First-principles data

| compound | space group | theory | nearest neighbours (Co–Se) [Å] | nearest neighbours (Fe–Se) [Å] | nearest neighbours (Cs–Se) [Å] |
|---|---|---|---|---|---|
| CoCs2FeSe4 | Fddd | r2SCAN+rVV10 | 2.33 | 2.35 | 3.64 |